Relaxed structures from a DFT study of a neutral Sc atom on Ga's site in H-covered GaN(000-1)

They can include metastable forms and reference structures, such as a clean host or a free molecule. Learned potentials proposed many of the starting structures, and made any amorphous part.

A slab (Ga59H27N63Sc), relaxed in r2SCAN+rVV10 with the first 45 atoms held:
150
Lattice="11.0051 0 0 -5.5026 9.5307 0 0 0 27.5" pbc="T T F"
H 3.243 0.852 6
H 8.646 2.382 6
H -0.883 3.12 6
H -2.26 4.028 6
H 3.143 5.559 6
H 4.619 6.297 6
H 3.243 7.205 6
H -2.359 8.736 6
H -0.883 9.474 6
N 3.668 0 6.337
N -1.834 3.177 6.337
N 3.668 6.354 6.337
H 9.171 0 6.707
H 0.917 1.588 6.707
H 6.42 1.588 6.707
H 3.668 3.177 6.707
H 0.917 4.765 6.707
H 6.42 4.765 6.707
H -1.834 6.354 6.707
H -4.585 7.942 6.707
H 0.917 7.942 6.707
Ga 3.668 0 8.277
Ga 9.171 0 8.277
Ga 0.917 1.588 8.277
Ga 6.42 1.588 8.277
Ga -1.834 3.177 8.277
Ga 3.668 3.177 8.277
Ga 0.917 4.765 8.277
Ga 6.42 4.765 8.277
Ga -1.834 6.354 8.277
Ga 3.668 6.354 8.277
Ga -4.585 7.942 8.277
Ga 0.917 7.942 8.277
N 1.834 0 8.915
N 7.337 0 8.915
N -0.917 1.588 8.915
N 4.586 1.588 8.915
N 1.834 3.177 8.915
N 7.337 3.177 8.915
N -0.917 4.765 8.915
N 4.585 4.765 8.915
N -3.668 6.354 8.915
N 1.834 6.354 8.915
N -0.917 7.942 8.915
N 4.585 7.942 8.915
Ga 1.836 0.001 10.863
Ga 7.337 0 10.85
Ga -0.917 1.591 10.863
Ga 4.584 1.586 10.862
Ga 1.833 3.176 10.851
Ga 7.34 3.177 10.862
Ga -0.918 4.763 10.862
Ga 4.584 4.768 10.862
Ga -3.668 6.354 10.85
Ga 1.837 6.354 10.862
Ga -0.918 7.945 10.862
Ga 4.584 7.94 10.862
N 3.668 0 11.51
N 9.172 0 11.504
N 0.917 1.588 11.509
N 6.419 1.59 11.505
N -1.834 3.177 11.511
N 3.669 3.177 11.504
N 0.917 4.766 11.506
N 6.419 4.764 11.505
N -1.833 6.353 11.503
N 3.668 6.354 11.511
N -4.586 7.944 11.505
N 0.917 7.941 11.505
Ga 9.171 0.001 13.445
Ga 6.42 1.591 13.448
Ga 3.668 3.177 13.445
Ga 0.918 4.767 13.449
Ga 6.421 4.763 13.447
Ga -1.833 6.352 13.445
Ga -4.584 7.945 13.447
Ga 0.918 7.94 13.447
Ga 3.665 0 13.452
Ga 0.918 1.586 13.454
Ga 9.169 3.177 13.454
Ga 3.666 6.355 13.453
N 7.337 0.001 14.09
N 4.584 1.59 14.096
N 10.086 1.587 14.096
N 1.836 3.179 14.095
N 7.337 3.177 14.101
N -0.916 4.765 14.099
N 4.585 4.765 14.092
N -3.667 6.354 14.088
N 1.833 6.353 14.101
N -0.918 7.941 14.09
N 4.585 7.945 14.096
N -3.668 9.529 14.102
Ga 7.325 0.003 16.029
Ga -0.911 1.596 16.038
Ga 4.589 1.582 16.037
Ga 1.824 3.176 16.036
Ga 7.336 3.177 16.049
Ga -0.91 4.754 16.042
Ga 4.589 4.777 16.03
Ga 1.834 6.354 16.049
Ga 7.329 6.354 16.026
Ga -0.913 7.949 16.027
Ga 4.59 7.936 16.036
Ga 1.832 0.003 16.054
N 9.167 0.001 16.692
N 0.915 1.592 16.69
N 6.415 1.584 16.688
N -1.829 3.175 16.701
N 3.669 3.18 16.692
N 0.917 4.76 16.701
N 6.416 4.774 16.679
N -1.834 6.353 16.682
N 3.675 6.356 16.688
N 0.912 7.95 16.679
N 6.418 7.933 16.689
N -1.825 9.528 16.689
Ga 6.445 1.661 18.644
Ga 3.696 3.212 18.61
Ga 6.455 4.712 18.631
Ga -1.831 6.348 18.597
Ga 3.593 6.368 18.643
Ga 0.946 7.885 18.631
Ga -4.543 7.982 18.641
Ga -1.89 9.514 18.641
Ga 3.624 9.525 18.61
Ga 9.055 3.183 18.658
Ga 0.97 4.869 18.659
Sc 0.927 1.572 18.796
N 7.294 0 19.226
N 4.576 1.591 19.222
N -0.912 4.757 19.224
N 4.607 4.803 19.225
N 7.343 6.339 19.222
N -0.908 7.93 19.222
N 4.588 7.951 19.222
N 7.299 3.191 19.292
N 1.841 6.393 19.292
N -3.629 9.463 19.312
N 9.913 1.581 19.362
N 1.928 3.325 19.363
H 4.567 1.605 20.242
H -0.923 4.776 20.244
H 4.604 4.781 20.244
H -3.645 6.342 20.241
H -0.919 7.917 20.241
H 4.58 7.966 20.242
H 1.812 9.522 20.245
H 9.685 1.571 20.356
H 2.051 3.517 20.356

A slab (Ga59H27N63Sc), relaxed in r2SCAN+rVV10 with the first 45 atoms held:
150
Lattice="11.0051 0 0 -5.5026 9.5307 0 0 0 27.5" pbc="T T F"
H 3.243 0.852 6
H 8.646 2.382 6
H -0.883 3.12 6
H -2.26 4.028 6
H 3.143 5.559 6
H 4.619 6.297 6
H 3.243 7.205 6
H -2.359 8.736 6
H -0.883 9.474 6
N 3.668 0 6.337
N -1.834 3.177 6.337
N 3.668 6.354 6.337
H 9.171 0 6.707
H 0.917 1.588 6.707
H 6.42 1.588 6.707
H 3.668 3.177 6.707
H 0.917 4.765 6.707
H 6.42 4.765 6.707
H -1.834 6.354 6.707
H -4.585 7.942 6.707
H 0.917 7.942 6.707
Ga 3.668 0 8.277
Ga 9.171 0 8.277
Ga 0.917 1.588 8.277
Ga 6.42 1.588 8.277
Ga -1.834 3.177 8.277
Ga 3.668 3.177 8.277
Ga 0.917 4.765 8.277
Ga 6.42 4.765 8.277
Ga -1.834 6.354 8.277
Ga 3.668 6.354 8.277
Ga -4.585 7.942 8.277
Ga 0.917 7.942 8.277
N 1.834 0 8.915
N 7.337 0 8.915
N -0.917 1.588 8.915
N 4.586 1.588 8.915
N 1.834 3.177 8.915
N 7.337 3.177 8.915
N -0.917 4.765 8.915
N 4.585 4.765 8.915
N -3.668 6.354 8.915
N 1.834 6.354 8.915
N -0.917 7.942 8.915
N 4.585 7.942 8.915
Ga 1.837 0 10.862
Ga 7.336 0 10.85
Ga -0.918 1.591 10.863
Ga 4.584 1.587 10.863
Ga 1.835 3.177 10.851
Ga 7.339 3.177 10.861
Ga -0.918 4.763 10.863
Ga 4.584 4.767 10.863
Ga -3.669 6.354 10.85
Ga 1.837 6.354 10.862
Ga -0.918 7.945 10.863
Ga 4.584 7.94 10.863
N 3.668 0 11.511
N 9.172 0 11.503
N 0.917 1.587 11.505
N 6.419 1.59 11.505
N -1.835 3.177 11.512
N 3.669 3.177 11.507
N 0.917 4.767 11.505
N 6.419 4.764 11.505
N -1.833 6.354 11.503
N 3.668 6.354 11.511
N -4.585 7.944 11.506
N 0.917 7.941 11.506
Ga 9.171 0 13.445
Ga 0.918 1.586 13.447
Ga 6.421 1.591 13.448
Ga 0.918 4.768 13.448
Ga 6.421 4.763 13.448
Ga -1.834 6.354 13.445
Ga -4.583 7.946 13.449
Ga 0.919 7.939 13.449
Ga 3.666 0 13.453
Ga 3.668 3.177 13.452
Ga 9.167 3.177 13.454
Ga 3.666 6.354 13.453
N 1.835 0.001 14.106
N 7.337 0 14.091
N -0.917 1.588 14.092
N 4.587 1.587 14.094
N 1.832 3.177 14.093
N 7.335 3.177 14.106
N -0.917 4.766 14.092
N 4.587 4.767 14.094
N -3.668 6.354 14.091
N 1.834 6.352 14.106
N -0.917 7.941 14.092
N 4.585 7.943 14.092
Ga 7.326 -0.001 16.03
Ga -0.912 1.598 16.031
Ga 4.592 1.578 16.035
Ga 1.822 3.177 16.034
Ga -0.912 4.756 16.031
Ga 4.592 4.776 16.035
Ga 7.326 6.354 16.03
Ga 4.592 7.933 16.031
Ga -0.911 7.951 16.031
Ga 1.836 0.003 16.058
Ga 7.333 3.177 16.058
Ga 1.836 6.351 16.058
N 9.171 0 16.675
N 0.911 1.596 16.698
N 6.416 1.579 16.698
N -1.827 3.177 16.686
N 3.668 3.177 16.682
N 0.911 4.758 16.698
N 6.416 4.775 16.698
N -1.834 6.354 16.675
N 3.678 6.356 16.697
N 0.914 7.948 16.686
N 6.417 7.936 16.686
N -1.824 9.529 16.697
Ga 9.171 0 18.587
Ga 9.089 3.177 18.639
Ga -1.834 6.354 18.588
Ga 0.958 7.872 18.64
Ga -4.544 8.013 18.64
Ga 0.923 1.518 18.658
Ga 6.478 1.629 18.658
Sc 3.668 3.177 18.731
Ga 6.478 4.725 18.658
Ga 0.923 4.836 18.658
Ga 3.605 6.384 18.658
Ga -1.898 9.5 18.658
N 10.061 1.585 19.226
N -0.944 4.769 19.226
N -3.652 6.376 19.227
N -0.907 7.917 19.226
N 4.596 7.967 19.226
N 1.851 9.509 19.227
N 1.837 0.005 19.279
N 4.66 1.46 19.333
N 1.686 3.177 19.334
N 7.331 3.177 19.279
N 4.66 4.894 19.333
N 1.837 6.349 19.279
H 10.047 1.567 20.245
H -0.958 4.786 20.245
H -3.63 6.379 20.246
H -0.915 7.896 20.245
H 4.588 7.988 20.245
H 1.873 9.505 20.246
H 4.717 1.36 20.347
H 1.571 3.177 20.347
H 4.717 4.994 20.347

A slab (Ga59H27N63Sc), relaxed in r2SCAN+rVV10 with the first 45 atoms held:
150
Lattice="11.0051 0 0 -5.5026 9.5307 0 0 0 27.5" pbc="T T F"
H 3.243 0.852 6
H 8.646 2.382 6
H -0.883 3.12 6
H -2.26 4.028 6
H 3.143 5.559 6
H 4.619 6.297 6
H 3.243 7.205 6
H -2.359 8.736 6
H -0.883 9.474 6
N 3.668 0 6.337
N -1.834 3.177 6.337
N 3.668 6.354 6.337
H 9.171 0 6.707
H 0.917 1.588 6.707
H 6.42 1.588 6.707
H 3.668 3.177 6.707
H 0.917 4.765 6.707
H 6.42 4.765 6.707
H -1.834 6.354 6.707
H -4.585 7.942 6.707
H 0.917 7.942 6.707
Ga 3.668 0 8.277
Ga 9.171 0 8.277
Ga 0.917 1.588 8.277
Ga 6.42 1.588 8.277
Ga -1.834 3.177 8.277
Ga 3.668 3.177 8.277
Ga 0.917 4.765 8.277
Ga 6.42 4.765 8.277
Ga -1.834 6.354 8.277
Ga 3.668 6.354 8.277
Ga -4.585 7.942 8.277
Ga 0.917 7.942 8.277
N 1.834 0 8.915
N 7.337 0 8.915
N -0.917 1.588 8.915
N 4.586 1.588 8.915
N 1.834 3.177 8.915
N 7.337 3.177 8.915
N -0.917 4.765 8.915
N 4.585 4.765 8.915
N -3.668 6.354 8.915
N 1.834 6.354 8.915
N -0.917 7.942 8.915
N 4.585 7.942 8.915
Ga 7.336 0 10.852
Ga 4.587 1.584 10.861
Ga 10.084 1.59 10.86
Ga 1.834 3.177 10.855
Ga 7.34 3.177 10.864
Ga -0.921 4.764 10.861
Ga 4.587 4.77 10.861
Ga -3.669 6.354 10.852
Ga 1.838 6.357 10.86
Ga -0.919 7.946 10.864
Ga 4.584 7.939 10.864
Ga -3.665 9.527 10.86
N 3.668 0.001 11.516
N 0.913 1.58 11.494
N 6.421 1.59 11.509
N -1.834 3.177 11.515
N 3.677 3.177 11.493
N 0.913 4.774 11.493
N 6.421 4.764 11.509
N -1.834 6.356 11.506
N 3.668 6.353 11.516
N -4.587 7.942 11.508
N 0.916 7.942 11.508
N 3.669 9.529 11.506
Ga 0.913 1.578 13.433
Ga 3.679 3.177 13.431
Ga 0.913 4.776 13.433
Ga -1.835 6.357 13.449
Ga 3.667 9.528 13.449
Ga 3.666 0.002 13.461
Ga 6.423 1.591 13.453
Ga 9.169 3.177 13.46
Ga 6.423 4.763 13.453
Ga 3.666 6.352 13.461
Ga -4.586 7.942 13.451
Ga 0.917 7.942 13.451
N 1.834 3.177 14.018
N 7.338 0 14.097
N 4.588 1.59 14.105
N 10.086 1.584 14.101
N 7.337 3.177 14.111
N -0.919 4.769 14.101
N 4.588 4.763 14.105
N -3.667 6.354 14.097
N 1.832 6.356 14.11
N -0.917 7.942 14.103
N 4.585 7.942 14.103
N -3.67 9.529 14.11
Ga 10.072 1.574 16.045
Ga -0.933 4.78 16.045
Ga 7.329 6.355 16.038
Ga 4.59 7.929 16.046
Ga -0.913 7.955 16.046
Ga 1.826 9.529 16.038
Ga 4.623 1.573 16.051
Sc 1.832 3.177 16.073
Ga 7.342 3.177 16.063
Ga 4.623 4.781 16.051
Ga 1.826 6.383 16.064
Ga -3.676 9.502 16.064
N 3.674 0.006 16.703
N 0.858 1.501 16.742
N 6.441 1.576 16.704
N -1.82 3.177 16.699
N 3.786 3.177 16.749
N 6.441 4.778 16.704
N 0.858 4.853 16.742
N 3.674 6.348 16.703
N -1.848 6.37 16.697
N 6.412 7.916 16.705
N 0.909 7.968 16.705
N 3.655 9.514 16.697
Ga -1.833 6.356 18.612
Ga 3.669 9.528 18.612
Ga 3.597 -0.001 18.662
Ga 0.944 1.494 18.685
Ga 6.467 1.652 18.659
Ga 3.709 3.177 18.652
Ga 9.1 3.177 18.656
Ga 6.467 4.702 18.659
Ga 0.944 4.86 18.685
Ga 3.597 6.354 18.662
Ga 0.96 7.882 18.66
Ga -4.542 8.003 18.66
N 7.34 0.001 19.246
N 1.837 3.177 19.212
N -3.665 6.353 19.246
N -0.91 7.943 19.239
N 4.592 7.942 19.239
N 4.601 1.573 19.264
N 10.081 1.588 19.257
N 7.342 3.177 19.296
N -0.924 4.766 19.257
N 4.601 4.781 19.264
N 1.845 6.369 19.322
N -3.657 9.516 19.322
H 1.849 3.177 20.234
H 4.605 1.566 20.284
H 10.044 1.573 20.276
H -0.961 4.78 20.276
H 4.605 4.788 20.284
H -3.644 6.355 20.265
H -0.922 7.925 20.258
H 4.58 7.96 20.258
H 1.859 9.529 20.265

A slab (Ga59H27N63Sc), relaxed in r2SCAN+rVV10 with the first 45 atoms held:
150
Lattice="11.0051 0 0 -5.5026 9.5307 0 0 0 27.5" pbc="T T F"
H 3.243 0.852 6
H 8.646 2.382 6
H -0.883 3.12 6
H -2.26 4.028 6
H 3.143 5.559 6
H 4.619 6.297 6
H 3.243 7.205 6
H -2.359 8.736 6
H -0.883 9.474 6
N 3.668 0 6.337
N -1.834 3.177 6.337
N 3.668 6.354 6.337
H 9.171 0 6.707
H 0.917 1.588 6.707
H 6.42 1.588 6.707
H 3.668 3.177 6.707
H 0.917 4.765 6.707
H 6.42 4.765 6.707
H -1.834 6.354 6.707
H -4.585 7.942 6.707
H 0.917 7.942 6.707
Ga 3.668 0 8.277
Ga 9.171 0 8.277
Ga 0.917 1.588 8.277
Ga 6.42 1.588 8.277
Ga -1.834 3.177 8.277
Ga 3.668 3.177 8.277
Ga 0.917 4.765 8.277
Ga 6.42 4.765 8.277
Ga -1.834 6.354 8.277
Ga 3.668 6.354 8.277
Ga -4.585 7.942 8.277
Ga 0.917 7.942 8.277
N 1.834 0 8.915
N 7.337 0 8.915
N -0.917 1.588 8.915
N 4.586 1.588 8.915
N 1.834 3.177 8.915
N 7.337 3.177 8.915
N -0.917 4.765 8.915
N 4.585 4.765 8.915
N -3.668 6.354 8.915
N 1.834 6.354 8.915
N -0.917 7.942 8.915
N 4.585 7.942 8.915
Ga 7.338 0 10.85
Ga 1.837 0 10.867
Ga -0.918 1.592 10.862
Ga 4.585 1.586 10.862
Ga 1.833 3.177 10.85
Ga 7.339 3.177 10.861
Ga -0.919 4.764 10.862
Ga 4.583 4.766 10.862
Ga -3.669 6.354 10.85
Ga 1.837 6.354 10.861
Ga -0.918 7.945 10.862
Ga 4.584 7.939 10.862
N 3.672 0 11.51
N 9.173 0 11.506
N 0.915 1.591 11.505
N 6.421 1.589 11.504
N -1.835 3.178 11.51
N 3.669 3.176 11.506
N 0.916 4.767 11.504
N 6.418 4.763 11.504
N -1.834 6.354 11.506
N 3.668 6.353 11.51
N 0.918 7.942 11.504
N 6.417 7.94 11.505
Ga 9.171 0 13.448
Ga 0.919 1.586 13.45
Ga 6.423 1.589 13.446
Ga 3.668 3.177 13.449
Ga 0.916 4.769 13.446
Ga 6.419 4.762 13.446
Ga -1.834 6.354 13.448
Ga -4.584 7.945 13.45
Ga 0.921 7.941 13.445
Ga 3.665 0 13.455
Ga -1.837 3.18 13.451
Ga 3.666 6.351 13.451
N 1.834 0 14.087
N 7.338 0 14.098
N 4.59 1.592 14.097
N 10.083 1.591 14.097
N 1.834 3.183 14.096
N 7.336 3.177 14.099
N -0.917 4.767 14.1
N 4.585 4.764 14.099
N 7.337 6.348 14.096
N 1.834 6.354 14.099
N -0.912 7.939 14.097
N 4.581 7.94 14.097
Ga 7.333 0 16.04
Ga 4.63 1.591 16.037
Ga 10.064 1.625 16.037
Ga 1.814 3.216 16.036
Ga 7.336 3.177 16.046
Ga -0.915 4.763 16.041
Ga 4.587 4.768 16.041
Ga 7.317 6.314 16.036
Ga 1.834 6.354 16.046
Ga -0.873 7.939 16.037
Ga 4.561 7.906 16.037
Sc 1.833 0 16.187
N 3.822 0 16.734
N 9.179 0 16.693
N 6.445 1.589 16.7
N 0.84 1.722 16.735
N 3.664 3.17 16.693
N 9.157 3.199 16.699
N 6.408 4.743 16.7
N 0.905 4.788 16.7
N 3.655 6.332 16.699
N -1.839 6.361 16.693
N 6.343 7.809 16.735
N 0.943 7.941 16.7
Ga 9.171 0 18.608
Ga 3.668 3.177 18.608
Ga -1.834 6.354 18.608
Ga 3.653 0 18.665
Ga 0.925 1.575 18.666
Ga 6.466 1.658 18.653
Ga 9.087 3.183 18.652
Ga 6.457 4.69 18.652
Ga 0.954 4.84 18.652
Ga 3.585 6.348 18.652
Ga 0.964 7.873 18.652
Ga -4.577 7.956 18.666
N 1.834 0 19.114
N 7.334 0 19.235
N -0.916 4.763 19.235
N 4.587 4.768 19.235
N 4.598 1.6 19.258
N 10.072 1.593 19.258
N 1.838 3.193 19.259
N 7.337 3.177 19.312
N 7.341 6.338 19.259
N 1.834 6.354 19.312
N -0.905 7.931 19.258
N 4.569 7.938 19.258
H 7.354 0 20.254
H 4.606 1.64 20.277
H 10.032 1.58 20.277
H 1.869 3.221 20.277
H -0.926 4.78 20.254
H 4.577 4.751 20.254
H -3.633 6.31 20.277
H -0.897 7.89 20.277
H 4.53 7.951 20.277

A slab (Ga59H27N63Sc), relaxed in r2SCAN+rVV10 with the first 45 atoms held:
150
Lattice="11.0051 0 0 -5.5026 9.5307 0 0 0 27.5" pbc="T T F"
H 3.243 0.852 6
H 8.646 2.382 6
H -0.883 3.12 6
H -2.26 4.028 6
H 3.143 5.559 6
H 4.619 6.297 6
H 3.243 7.205 6
H -2.359 8.736 6
H -0.883 9.474 6
N 3.668 0 6.337
N -1.834 3.177 6.337
N 3.668 6.354 6.337
H 9.171 0 6.707
H 0.917 1.588 6.707
H 6.42 1.588 6.707
H 3.668 3.177 6.707
H 0.917 4.765 6.707
H 6.42 4.765 6.707
H -1.834 6.354 6.707
H -4.585 7.942 6.707
H 0.917 7.942 6.707
Ga 3.668 0 8.277
Ga 9.171 0 8.277
Ga 0.917 1.588 8.277
Ga 6.42 1.588 8.277
Ga -1.834 3.177 8.277
Ga 3.668 3.177 8.277
Ga 0.917 4.765 8.277
Ga 6.42 4.765 8.277
Ga -1.834 6.354 8.277
Ga 3.668 6.354 8.277
Ga -4.585 7.942 8.277
Ga 0.917 7.942 8.277
N 1.834 0 8.915
N 7.337 0 8.915
N -0.917 1.588 8.915
N 4.586 1.588 8.915
N 1.834 3.177 8.915
N 7.337 3.177 8.915
N -0.917 4.765 8.915
N 4.585 4.765 8.915
N -3.668 6.354 8.915
N 1.834 6.354 8.915
N -0.917 7.942 8.915
N 4.585 7.942 8.915
Ga 1.837 3.182 10.845
Ga 7.334 0 10.851
Ga 4.584 1.586 10.867
Ga 10.079 1.591 10.857
Ga 7.337 3.176 10.863
Ga -0.918 4.762 10.866
Ga 4.585 4.77 10.863
Ga -3.667 6.352 10.851
Ga 1.838 6.356 10.863
Ga -0.918 7.942 10.863
Ga 4.584 7.94 10.867
Ga -3.662 9.524 10.856
N 0.916 1.586 11.449
N 6.419 1.589 11.513
N 3.673 3.179 11.511
N 9.167 3.178 11.518
N 0.917 4.77 11.513
N 6.419 4.764 11.508
N -1.833 6.353 11.511
N 3.668 6.354 11.518
N 0.917 7.941 11.508
N 6.42 7.939 11.513
N -1.831 9.528 11.519
N 3.665 9.529 11.511
Sc 0.919 1.586 13.508
Ga 6.416 1.59 13.459
Ga 3.695 3.201 13.457
Ga 9.135 3.187 13.465
Ga 0.926 4.802 13.46
Ga 6.421 4.763 13.452
Ga -1.832 6.35 13.456
Ga 3.669 6.358 13.464
Ga 0.918 7.94 13.452
Ga 6.429 7.91 13.46
Ga -1.811 9.507 13.465
Ga 3.635 9.52 13.457
N 4.58 1.59 14.107
N 9.968 1.587 14.142
N 7.312 3.182 14.117
N 1.895 3.281 14.14
N -0.915 4.762 14.106
N 4.602 4.783 14.109
N 7.345 6.33 14.107
N 1.841 6.377 14.117
N -0.9 7.923 14.109
N 4.588 7.948 14.107
N 1.811 9.525 14.108
N -3.609 9.427 14.151
Ga 4.591 1.581 16.05
Ga -0.912 4.758 16.05
Ga 7.327 6.348 16.048
Ga -0.907 7.947 16.049
Ga 4.59 7.934 16.05
Ga 1.819 9.529 16.049
Ga 10.058 1.597 16.064
Ga 1.842 3.208 16.064
Ga 7.331 3.18 16.067
Ga 4.595 4.778 16.05
Ga 1.834 6.36 16.067
Ga -3.65 9.499 16.084
N 0.914 1.595 16.659
N 6.417 1.583 16.707
N -1.835 3.188 16.717
N 3.681 3.179 16.713
N 0.909 4.771 16.717
N 6.416 4.772 16.713
N -1.835 6.355 16.702
N 3.675 6.353 16.707
N 0.914 7.949 16.713
N 6.411 7.923 16.717
N -1.813 9.529 16.716
N 3.66 9.521 16.713
Ga 0.954 1.525 18.627
Ga 3.674 3.178 18.626
Ga -1.835 6.355 18.617
Ga 3.665 9.526 18.626
Ga 3.599 0.001 18.668
Ga 6.458 1.655 18.663
Ga 9.091 3.182 18.67
Ga 6.457 4.7 18.666
Ga 0.952 4.837 18.67
Ga 3.591 6.354 18.663
Ga 0.955 7.878 18.666
Ga -4.551 8.003 18.669
N -0.912 1.592 19.23
N 1.829 3.174 19.231
N 1.83 0.007 19.281
N 7.332 0.001 19.252
N 4.589 1.587 19.254
N 7.334 3.177 19.31
N -0.918 4.766 19.253
N 4.587 4.77 19.251
N 1.836 6.357 19.31
N 7.336 6.353 19.252
N -0.916 7.943 19.251
N 4.585 7.938 19.254
H -0.897 1.574 20.25
H 7.347 0.004 20.271
H 4.586 1.605 20.273
H 1.837 3.152 20.25
H -0.931 4.789 20.272
H 4.577 4.758 20.271
H -3.645 6.349 20.271
H -0.924 7.92 20.27
H 4.571 7.95 20.273

A slab (Ga59H27N63Sc), relaxed in r2SCAN+rVV10 with the first 45 atoms held:
150
Lattice="11.0051 0 0 -5.5026 9.5307 0 0 0 27.5" pbc="T T F"
H 3.243 0.852 6
H 8.646 2.382 6
H -0.883 3.12 6
H -2.26 4.028 6
H 3.143 5.559 6
H 4.619 6.297 6
H 3.243 7.205 6
H -2.359 8.736 6
H -0.883 9.474 6
N 3.668 0 6.337
N -1.834 3.177 6.337
N 3.668 6.354 6.337
H 9.171 0 6.707
H 0.917 1.588 6.707
H 6.42 1.588 6.707
H 3.668 3.177 6.707
H 0.917 4.765 6.707
H 6.42 4.765 6.707
H -1.834 6.354 6.707
H -4.585 7.942 6.707
H 0.917 7.942 6.707
Ga 3.668 0 8.277
Ga 9.171 0 8.277
Ga 0.917 1.588 8.277
Ga 6.42 1.588 8.277
Ga -1.834 3.177 8.277
Ga 3.668 3.177 8.277
Ga 0.917 4.765 8.277
Ga 6.42 4.765 8.277
Ga -1.834 6.354 8.277
Ga 3.668 6.354 8.277
Ga -4.585 7.942 8.277
Ga 0.917 7.942 8.277
N 1.834 0 8.915
N 7.337 0 8.915
N -0.917 1.588 8.915
N 4.586 1.588 8.915
N 1.834 3.177 8.915
N 7.337 3.177 8.915
N -0.917 4.765 8.915
N 4.585 4.765 8.915
N -3.668 6.354 8.915
N 1.834 6.354 8.915
N -0.917 7.942 8.915
N 4.585 7.942 8.915
Ga 1.827 3.177 10.844
Ga 1.837 0 10.866
Ga 4.589 1.579 10.856
Ga 10.085 1.591 10.864
Ga 7.339 3.177 10.866
Ga -0.92 4.763 10.864
Ga 4.589 4.775 10.856
Ga -3.667 6.356 10.851
Ga 1.837 6.354 10.866
Ga -0.917 7.943 10.864
Ga 4.586 7.942 10.864
Ga 1.835 9.528 10.852
N 3.671 3.177 11.444
N 9.172 0 11.507
N 0.913 1.586 11.513
N 6.423 1.587 11.513
N -1.835 3.177 11.518
N 0.913 4.768 11.513
N 6.423 4.767 11.513
N -1.833 6.354 11.507
N 3.669 6.358 11.519
N -4.585 7.944 11.513
N 0.917 7.941 11.513
N -1.834 9.527 11.519
Ga 9.171 0 13.45
Ga -1.834 6.354 13.45
Ga 0.885 1.576 13.461
Ga 6.446 1.567 13.46
Sc 3.668 3.177 13.501
Ga 9.164 3.177 13.464
Ga 0.885 4.778 13.461
Ga 6.446 4.787 13.46
Ga 3.674 6.388 13.466
Ga -4.582 7.948 13.459
Ga 0.92 7.936 13.459
Ga -1.829 9.497 13.466
N 1.836 0.005 14.115
N 4.644 1.487 14.142
N 10.064 1.582 14.109
N 1.716 3.177 14.141
N 7.331 3.177 14.115
N -0.941 4.772 14.109
N 4.645 4.867 14.142
N 1.836 6.349 14.115
N -3.651 6.372 14.108
N -0.91 7.918 14.109
N 4.593 7.967 14.109
N 1.851 9.513 14.108
Ga 7.331 6.358 16.049
Ga 1.829 9.527 16.049
Ga 1.834 0 16.068
Ga 4.609 1.549 16.065
Ga -0.918 1.595 16.05
Ga 1.788 3.177 16.064
Ga 7.337 3.177 16.068
Ga -0.918 4.759 16.05
Ga 4.609 4.805 16.065
Ga 1.834 6.354 16.068
Ga -0.911 7.945 16.05
Ga 4.592 7.94 16.05
N 9.171 0 16.708
N 0.905 1.585 16.718
N 6.429 1.58 16.718
N -1.827 3.177 16.707
N 3.668 3.177 16.658
N 0.905 4.769 16.718
N 6.429 4.774 16.718
N -1.834 6.354 16.708
N 3.671 6.366 16.717
N 0.913 7.949 16.708
N 6.416 7.936 16.708
N -1.831 9.518 16.717
Ga 9.171 0 18.622
Ga 3.668 3.177 18.583
Ga -1.834 6.354 18.622
Ga 0.952 1.518 18.671
Ga 6.463 1.654 18.671
Ga 9.096 3.177 18.663
Ga 6.463 4.7 18.671
Ga 0.952 4.836 18.671
Ga 3.59 6.359 18.67
Ga 0.955 7.877 18.664
Ga -4.548 8.007 18.664
Ga -1.913 9.526 18.67
N 4.584 1.591 19.231
N 1.837 3.177 19.231
N 4.584 4.763 19.231
N -0.918 1.591 19.251
N 7.34 3.177 19.313
N -0.918 4.763 19.251
N -3.67 6.356 19.251
N 1.833 6.357 19.313
N -0.915 7.943 19.251
N 4.588 7.942 19.251
N -3.67 9.528 19.313
N 1.832 9.529 19.251
H 4.563 1.627 20.25
H 10.072 1.576 20.27
H 1.879 3.177 20.25
H 4.563 4.727 20.25
H -0.933 4.778 20.27
H -3.649 6.361 20.271
H -0.92 7.922 20.27
H 4.582 7.962 20.27
H 1.853 9.523 20.271
